DFT results

silicon vacancy close to the Si(001)/HfO2 interface, 1.7 Å into the Si from interface 1, the upper (001) face of Si against HfO2, at a site bonded to 4 Si by HISS (remark: one site in one model; shallow levels aren't counted; includes a wider rearrangement of the stack; the carrier is trapped on other atoms nearby) → equilibrium trap charge state with E_F at E_v of Si 2 e, equilibrium charge state at E_F = E_C in Si -2 e
N vacancy close to the Si(001)/Si3N4 interface, 3.2 Å into the amorphous Si3N4 from interface 1, at a site bonded to 3 Si by TASK (remark: one site in one model; shallow levels aren't counted; the defect moves or rebonds away from this site) → equilibrium trap charge state with E_F at E_v of Si 1 e, equilibrium charge state at E_F = E_C in Si -1 e
trivalent silicon center (nearest neighbors: two Si, one O) near the interface in HfO2/Si(001) with an interfacial layer of nitrided SiO2, 0.4 Å into the Si from interface 1, the upper (001) face of Si against SiO2 by DFT-HSE06 (remark: one site in one model; shallow levels aren't counted) → equilibrium trap charge state with E_F at E_v of Si 1 e, equilibrium charge state at E_F = E_C in Si -1 e
twofold-coordinated N with a dangling bond (bonded to two Si) near the Si4O5N2/Si(001) interface, 3.7 Å into the amorphous Si4O5N2 from interface 2 by HISS (remark: one site in one model; shallow levels aren't counted) → equilibrium trap charge state with E_F at E_v of Si 0.00 e, equilibrium charge state at E_F = E_C in Si -1 e
a Si vacancy near the interface of SiO2 on Si(001) under 1.5% biaxial tension, 2.1 Å into the Si from interface 1, at a site bonded to 4 Si by TASK (remark: one site in one model; shallow levels aren't counted; the defect moves or rebonds away from this site; includes a wider rearrangement of the stack; a lower state of another sort isn't counted) → equilibrium trap charge state with E_F at E_v of Si 0.00 e, equilibrium charge state at E_F = E_C in Si -1 e
an O vacancy near the interface of Si2N2O on Si(001), 2.8 Å into the amorphous Si2N2O from interface 2, at a site bonded to 2 Si by HISS (remark: one site in one model; shallow levels aren't counted) → equilibrium trap charge state with E_F at E_v of Si 2 e, equilibrium charge state at E_F = E_C in Si 0.00 e
interstitial H near the interface of Hf0.5Zr0.5O2/SiO2 on Si(001), 1.4 Å into the amorphous Hf0.5Zr0.5O2 from interface 3, the second interface of SiO2 with Hf0.5Zr0.5O2, bonded to 1 O at charge +1, bonded to 2 Hf + 1 Zr at charge -1 by TASK (remark: one site in one model; shallow levels aren't counted; includes a wider rearrangement of the stack; its depth differs with its charge) → equilibrium trap charge state with E_F at E_v of Si 1 e, equilibrium charge state at E_F = E_C in Si -1 e